Calculated properties

formula & symmetry & system & method & remark & result \\
\hline
reaction Mo(EtCp)* → Mo* + (EtCp)* on Mo(110) & - & - & harmonic transition-state theory on rev-vdW-DF2 & this method missed its lab check on barriers & decadic logarithm of the forward rate coefficient in s⁻¹ at 200 °C 9.8; decadic logarithm of the forward rate coefficient in s⁻¹ at 300 °C 10.4; decadic logarithm of the forward rate coefficient in s⁻¹ at 400 °C 10.8; log10 of the reverse rate constant in s⁻¹ at 300 °C, per site at unit coverages 10.2 \\
cyclo[C(CH$_{3}$)CH$_{2}$CH$_{2}$CH$_{2}$CH]* → cyclo[C(CH$_{3}$)CH$_{2}$CH$_{2}$CHCH]* + H* on Si-terminated PtSi(011) (b < a < c) & - & - & r²SCAN+rVV10//rev-vdW-DF2 & not checked against measurements & energy of reaction with all species adsorbed separately -0.25 eV \\
Si(111) whose top-layer Si atoms each carry one H & - & etch step (*Si)SiHCl2 + H(g) → *Si• + SiH2Cl2(g) (H• breaking the last Si-Si back bond), 1.15 nm² cell & r²SCAN+rVV10 & this method missed its lab check on barriers; no saddle was found; semilocal DFT tends to lower or remove radicals' barriers & activation energy from the initial state 0.00 eV; highest overall barrier between any state and a later state, with the desorption step counted 0.27 eV \\
3C-SiC & F-43m & Mo on C's site, charge +2, Mo relaxed off the site, no free-carrier scattering, 1e20 defects/cm³ & PBEsol (partly with r²SCAN force constants) + T-matrix and Boltzmann transport & the same calculation in r2SCAN missed its lab check on dopants that give free carriers; may not be converged in the phonon mesh; from a small supercell, whose images affect the defect strongly & κ$_{L}$ (300 K, defect mass perturbation only) 195 W/(m·K) \\
silylated SiO$_{2}$ (α-cristobalite, (101) face) with 2.4 –OSi(CH₃)₃ and 2.4 residual OH per nm² & - & O atom (in a molecule with no bond to the surface; bonded to H and C; donating an H bond to O) of intact adsorbed acetylacetone (enol), coverage 0.61 per nm² & r²SCAN on r²SCAN+rVV10 geometries & one of several forms of this termination; at best metastable, as a reacted form is lower & net Bader charge of the oxygen atom in the ground state -1.23 e; Bader charge on O in the core-hole state, including the charge of the hole -0.74 e; ΔN$_{Bader}$ of the adsorbate (core-hole state minus ground state, overestimates charge transfer) 0.07 \\
cyclo[CCHCHCHCH]* → cyclo[CCCHCHCH]* + H* on δ-Ni$_{2}$Si(100) with Ni termination, lattice axes ordered b < a < c & - & - & harmonic transition-state theory on r²SCAN+rVV10//rev-vdW-DF2 & the same calculation in rev-vdW-DF2 missed its lab check on barriers & decadic logarithm of the forward rate coefficient in s⁻¹ at 200 °C 6.1; decadic logarithm of the forward rate coefficient in s⁻¹ at 300 °C 7.4; decadic logarithm of the forward rate coefficient in s⁻¹ at 400 °C 8.4; log10 of the reverse rate constant in s⁻¹ at 300 °C, per site at unit coverages 7.9 \\
reaction NH3* → NH2* + H* on Ru(0001) precovered with 1.9 chd per nm² & - & 1.59 nm² cell, chd: 1,3-cyclohexadiene & rev-vdW-DF2 & not checked against measurements & energy of reaction with all species adsorbed separately -0.31 eV \\
the gas-phase dissociative ionization e⁻ + LaH(NHMe)2 → La(NHMe)2 + H⁺ + 2 e⁻ & - & - & PBE0-D3(BJ)//ωB97X-D3(BJ) & not checked against measurements & 0 K thermochemical threshold energy 16.40 eV \\
hafnium zirconium oxide (HfZrO$_{4}$) & #7 & Al dopant on a Zr site (Al$_{Zr}$), polar orthorhombic phase, Hf and Zr in alternate (001) planes, charge +1, spin 1, about C1 symmetry, nucleus: Al with 6 O at 1.90 to 2.03 Å, part of the defect, 1.95 Å from the atom with the most spin & r²SCAN on HSE06 geometries & a lower, rearranged state exists; the isotropic part lacks core polarization & isotropic hyperfine parameter a for ²⁷Al -19.6 MHz; ²⁷Al anisotropic hyperfine constant b (A∥ = a + 2b) -0.31 MHz \\
polar orthorhombic (Pca21) HfO2 with uncompensated vacancies on 1.56% of the O sites & - & (001) film at -2% biaxial strain, Hf32O63 cell, single domain, axis 1 the long one and 3 along the polarization as counted from fluorite & r²SCAN+rVV10 & - & piezoelectric tensor component e33 at fixed internal coordinates 0.67 C m⁻²; e33^int -1.63 C m⁻²; clamped-ion elastic constant C33 465 GPa \\
TiAl$_{3}$ intermetallic & #139 & vacancy-mediated migration of Pd, on Al's site, paired with a vacancy of Al & optB86b-vdW on r²SCAN geometries & the same calculation in r2SCAN missed its lab check & activation energy for diffusion with a frozen-in vacancy concentration 0.92 eV \\
clean (110) facet of W & - & (cyclopentadienyl)tris(dimethylamido)hafnium adsorbed on a full inhibitor layer of CF3COOH (bound by CF3COOH → C2OF3* + O* + ½ H2; 3.4 per nm²), 1.48 nm² cell & r²SCAN+rVV10 & the adsorbed precursor is ionized, so this holds only at about one per cell & closest H···W contact, H of the molecule to W of the surface 2.94 Å; Δz of the precursor's Hf from the undisturbed layer's top heavy atom, positive above it 2.2 Å; net QTAIM (Bader) charge of the adsorbed species 0.48 e \\
HCl adsorbed on amine-functionalized monoclinic HfO$_{2}$(001) with bridging NH$_{2}$ and bridging OH at 3.8 and 3.8 per nm², respectively & - & coverage 0.95 per nm², reacted: split into Cl (on Hf) and H (on O), 1 Cl-H bond opened & r²SCAN+rVV10 & not checked against measurements; the surface is metastable, as it has a lower form; other products may be lower & reactive adsorption energy relative to the gas-phase molecule (negative = exothermic) -1.46 eV \\
amorphous InGaZnO4 (cooled at 270 K/ps) & - & O atom (bonded to 2 In, 1 Ga and 1 Zn at 1.83 to 2.40 Å), defect-free, quenched sample 6 & HSE06 on r²SCAN geometries & such values missed their lab check; a learned potential made the glass & ¹⁷O C_Q 2.56 MHz \\
Ir(111)-(2×2) with 0.25 ML of O in fcc sites & - & Cl atom (in Cl4Ta; bonded to Ta, and to Ir of the surface; Cl-Ta 2.56 Å, Cl-surface Ir 2.40 Å; one of 2 alike) of reacted TaCl5 (split into Cl4Ta (on Ir and O) and Cl (on Ir)), coverage 0.98 per nm² & r²SCAN+rVV10 & other products may be lower & height above the topmost non-hydrogen atom of the adsorbate-free surface 1.2 Å \\
a-InGaO (In:Ga = 1:2) & - & O atom (bonded to 2 In and 1 Ga; 3.87 Å from the defect) at an O vacancy (charge 0; the missing O was bonded to 1 In and 2 Ga; nearest metals Ga at 1.6 Å, Ga at 1.8 Å, In at 2.2 Å, Ga at 3.2 Å and Ga at 3.5 Å) & HSE06 on r²SCAN geometries & such values missed their lab check; a learned potential made the glass & ¹⁷O C_Q 6.07 MHz \\
tantalum phosphide (TaP) & #109 & suspended (100)-oriented film, 0.66 nm in thickness,, 4 atomic layers, 300 K, current along [010], by projection on atomic spheres & DFT-r2SCAN & - & proportion of the total ballistic conductance G$_{bal}$ on the Ta and P atoms of plane 1 from the top 33.5 %; proportion of the total ballistic conductance G$_{bal}$ on the Ta and P atoms of plane 2 from the top 16.5 % \\
H at an interstitial site in amorphous Ga-Zn oxide (Ga:Zn = 1:5 at. ratio) & - & 150-atom sample no. 4, Fermi level at the conduction band minimum, against ½H2 & HISS & a learned potential made the glass; not checked against measurements; includes a lasting rearrangement of the glass & lowest formation energy over all sites for a hydroxyl next to two trapped electrons at charge -1 0.12 eV \\
gas-phase dissociative ionization e⁻ + Me2SO2 → CH3SO2CH2 + H⁺ + 2 e⁻ & - & parent molecule: dimethyl sulfone & B2GP-PLYP-D3(BJ)//ωB97X-D3(BJ) & not checked against measurements & 0 K thermochemical threshold energy 17.94 eV \\
Si2ON2 & Cmc21 & interstitial Co & r²SCAN with HSE06 band edges & a lower state may be missing; a charge may not be stable; such peaks were too low in GaN & peak emission energy E$_{em}$ for hole capture at charge 0 (if radiative) 2.42 eV \\
CH$_{3}$NH(ads) → CH$_{3}$N(ads) + H(ads) on the Rh(111) surface & - & - & r²SCAN+rVV10//rev-vdW-DF2 & the same calculation in rev-vdW-DF2 missed its lab check; the slab's lower magnetic state isn't used & E$_{a}$ from the adsorbed reactant 0.84 eV \\
AlF2 adsorbed on Al-terminated γ-TiAl(110) & - & - & r²SCAN+rVV10//rev-vdW-DF2 & the same calculation in rev-vdW-DF2 missed its lab check; the slab's lower magnetic state isn't used & formation energy relative to Al(s), HF(g) and H$_{2}$(g) -4.17 eV \\
gaseous NbCl5(PH3) & - & name: pentachloro(phosphine)niobium & PBE0-D3(BJ)//ωB97X-D3(BJ) & not checked against measurements; DFT may falsely share the charge between the ion's pieces & adiabatic IP (cation fragments into a weakly bound complex) 9.15 eV \\
the product complex of the gas-phase ligand exchange InF3 + Si2H6 → InHF2 + SiH3SiH2F & - & singlet & PBE0-D3(BJ)//ωB97X-D3(BJ) & not checked against measurements & 298 K enthalpy referenced to the isolated reactants -151.5 kJ mol⁻¹ \\